Calculated properties

Formula & Space group & Case & Functional & Remark & Result \\
\hline
La2Hf2O7 & C2/m & - & GW (G0W0 from PBEsol) & - & theoretical lowest direct band-gap energy E_dir 5.792 eV \\
ScAgLi2 & Fm-3m & constrained to the ScAgZn2 lattice & DFT-r2SCAN & - & N(E) within ~0.2 eV of E_F 1.239 states/eV per atom; average electron speed at the Fermi level 2.736 10⁵ m/s \\
Mg2Be4Se3Te3 & P3m1 & - & SG4 & - & theoretical lowest direct band-gap energy E_dir 1.053 eV \\
C8H6N2O2Se4 & P-1 & - & PET-OMAD-S+D3(BJ) (machine-learned potential) & - & cell volume per atom 11.8 A^3/atom \\
SrPtF6 & Fm-3m & - & DFT (LDA) & doubtful & harmonic mean of the directional hole effective masses 5.744 m₀ \\
CsRbLaRuO6 & F-43m & - & SCAN+rVV10 & - & cell volume per atom 15.7 A^3/atom \\
YGaN2 & R-3m & - & DFT-r2SCAN & - & electron effective mass m* 0.43 m₀ \\
Ti3Nb3Ge4 & Amm2 & (001) plane strained biaxially by -1% & SevenNet-l3i5 (machine-learned potential) & - & cell volume per atom 16.5 A^3/atom \\
MoMnCrO6 & P312 & - & DFT-PBEsol & not the ground state & N(E) within ~0.2 eV of E_F 0.525 states/eV per atom; spin polarization around the Fermi energy -48.56 %; largest local spin magnetic moment μ_spin 2.441 μ_B \\
Cs2FeF6 & P-3m1 & alternating spin-up and spin-down (0001) planes & DFT-r2SCAN & doubtful: it includes the strain energy of another functional's geometry & energy difference E − E(FM start) 68.69 meV per Fe atom \\
Pd6PbSb & C2/m & ordered, space group C2/m & MACE-MPA-0 (machine-learned potential) & - & formation enthalpy -0.34 eV atom⁻¹ \\
L12 Au3Cu & - & (110) plane strained biaxially by +2% & vdW-DF3-opt1 & doubtful & N(E) within ~0.2 eV of E_F 0.330 states/eV per atom; average electron speed at the Fermi level 8.610 10⁵ m/s \\